DFT results

With DFT (r2SCAN), we obtain for the (11$\bar{2}$0) Ga$_{4}$BAs$_{4}$Sb surface in R3m (5.9 Å slab) a calculated band gap of 0.41 eV.

With SG4, we obtain for the (100) Cs$_{2}$CuBrCl$_{6}$ surface in I4/mmm (15.0 Å slab) a calculated band gap of 0.67 eV.

With DFT (PBEsol), we obtain for ZnCdSn$_{2}$O$_{6}$ in R3 a calculated band gap of 0.93 eV.

With hybrid DFT (HSE06), we obtain for the (001) MgY$_{2}$ surface in Cmcm (8.1 Å slab) a calculated band gap of 0.00 eV.

Calculations on the (110) surface plane of barium vanadium sulfide (BaVS$_{3}$) in C222$_{1}$ (11.4 Å slab) with hybrid DFT (HSE06) yield a calculated band gap of 1.93 eV.

With AM05, we obtain for CdGeO3 ilmenite in R-3 a calculated band gap of 1.45 eV.

With evGW0@r2SCAN, we obtain for Ca$_{4}$Mg$_{4}$Si$_{3}$Ge in I4mm (remark: doubtful) a calculated band gap of 0.65 eV.

Calculations on the (10$\bar{1}$0) MgLaZn surface in P$\bar{6}$2m (12.7 Å slab) with DFT (PBEsol) yield a calculated band gap of 0.00 eV.

With hybrid DFT (HSE06), we obtain for Y4Mg6Si3Ge in P1 a calculated band gap of 0.00 eV.

With HSE03, we obtain for the (010) HfGeN$_{2}$O surface in Cc (9.3 Å slab) (remark: doubtful: the cells may differ in a second way, such as a distortion that only some of them made, so their differences needn't come from the stated change) a calculated band gap of 2.45 eV.

Calculations on the (100) Ba$_{2}$Y$_{2}$Bi$_{2}$S surface in I4/mmm (5.2 Å slab) with HSE12s yield a calculated band gap of 0.00 eV.

With DFT (PBEsol), we obtain for the (110) Ni$_{2}$CuAl$_{3}$ surface in P4/mmm (6.1 Å slab) a calculated band gap of 0.00 eV.

Calculations on the (11$\bar{2}$0) Ti$_{4}$AlSiN$_{2}$ surface in P$\bar{6}$m2 (5.9 Å slab) with r2SCAN+D3(BJ) yield a calculated band gap of 0.00 eV.

Calculations on the (110) ScSeS surface in P$\bar{1}$ (11.5 Å slab) with DFT (PBEsol) yield a calculated band gap of 1.26 eV.

With GW (G0W0@r2SCAN), we obtain for an ultrathin sheet of GaSeF in Pnnm (2-layer-thick film) a calculated band gap of 5.10 eV.

With DFT (r2SCAN), we obtain for a (010) slab of TaWMo$_{2}$ (film thickness ~9 Å, plane indexed on the ordered lattice, Nb replacing the outermost Mo atoms) a calculated band gap of 0.00 eV.

Calculations on a sheet of NbMo3S8 in Cm (2 layers) with HSE06+D3(BJ) yield a calculated band gap of 0.00 eV.

With DFT (r2SCAN), we obtain for a (001) slab of Sc$_{2}$NiAl$_{4}$Si$_{2}$ (film thickness ~9 Å, plane indexed on the ordered lattice, Lu replacing the outermost Sc atoms) a calculated band gap of 0.00 eV.

With PBEsol+DMFT, we obtain for Fe$_{6}$AlGa in Amm2 a calculated band gap of 0.00 eV.

Calculations on InGaTe in P3m1 with hybrid DFT (HSE06) yield a calculated band gap of 0.00 eV.

With hybrid DFT (HSE06), we obtain for Zr5Zn in P4/mmm a calculated band gap of 0.00 eV.

Calculations on Tl$_{4}$InBr$_{5}$ in I4/m with GW (G0W0@r2SCAN) yield a calculated band gap of 3.17 eV.

With rVV10, we obtain for MoReS$_{4}$ in Cm a calculated band gap of 0.16 eV.

With rev-vdW-DF2, we obtain for the (100) LaNbMnGe$_{2}$ surface in I$\bar{4}$m2 (8.1 Å slab) a calculated band gap of 0.00 eV.